Calculated properties

compound	system	functional	remark	ground-state IAO charge of Hf [e]
HfO₂ on Si(001) with an interfacial SiO₂ layer	Hf atom (bonded to 6 O at 1.98 to 2.35 Å; 3.7 Å into the amorphous HfO2 from the SiO2/HfO2 interface nearest the channel's lower face) in a stack	hybrid DFT (HSE06)	one small model of the interface	1.57
(100)-oriented orthorhombic Hf₀.₅Zr₀.₅O₂ on amorphous SiO₂	Hf atom (bonded to 6 O at 2.06 to 2.30 Å; 2.1 Å from the defect's centre; 4.0 Å into the orthorhombic Hf0.5Zr0.5O2 from the interface) at an O vacancy (charge -2; 4.5 Å into the orthorhombic Hf0.5Zr0.5O2 from the interface) in a stack	hybrid DFT (HSE06)	one small model of the interface; the alloy is an ordered stand-in	1.30
a-HfO₂ on a-SiO₂	Hf atom (bonded to 6 O at 1.98 to 2.20 Å; 3.7 Å from the defect's centre; 3.5 Å into the amorphous HfO2 from the interface) at interstitial H (charge +1; 4.0 Å into the amorphous HfO2 from the interface) in a stack	hybrid DFT (HSE06)	one small model of the interface; includes a wider rearrangement of the stack	1.54
a-HfO₂ on a-InGa₃Zn₂O₈	Hf atom (bonded to 5 O at 2.01 to 2.28 Å and 1 Hf at 3.26 Å; 2.1 Å from the defect's centre; 2.5 Å into the amorphous HfO2 from the interface) at an O vacancy (charge 0; 1.1 Å into the amorphous HfO2 from the interface) in a stack	hybrid DFT (HSE06)	one small model of the interface	1.22